First-principles data

diffusion of Cl along the Σ9 (114)[1-10] symmetric tilt grain boundary of fcc Rh was studied in DFT (r2SCAN) (remark: this method missed its lab check), where its Em of the substitutional Cl–Rh vacancy pair along [1-10] equals 1.51 eV, its Em of the substitutional Cl–Rh vacancy pair along [22-1] equals 1.89 eV and its Cl interstitial(cy) migration barrier along [1-10] equals 0.92 eV.